Calculated properties

At the r2SCAN+rVV10 level, the band of the scissor of NH2 bonded to Si (7 modes per cell) at the reacting site before the step N-H* + MoCl5 → N-MoCl4* + HCl on β-Si3N4(0001) with surface densities of 6.0 nm⁻² for NH2 and 6.0 nm⁻² for NH (1.5 nm² cell) (remark: such values missed their lab check in r2SCAN+rVV10) shows a harmonic wavenumber (intensity-weighted mean) of 1533 cm-1 and a harmonic wavenumber with D in place of H of 1147 cm-1.